compound	space group	theory	formation energy [eV per atom]	measured
Co<sub>2</sub>ZrPb	Fm-3m	r2SCAN meta-GGA	-0.10	-
Ga<sub>2</sub>S<sub>3</sub>	P2<sub>1</sub>/c	r2SCAN+D4	-0.77	Ga2S3 (Cc): formation enthalpy -122.8 kcal/mol, or -1.065 eV/atom (298 K)
PaTlS3	Pnma, orthorhombic	r2SCAN+rVV10	-1.39	-
ZrNb<sub>3</sub>	P4/mmm	r2SCAN meta-GGA	0.04	-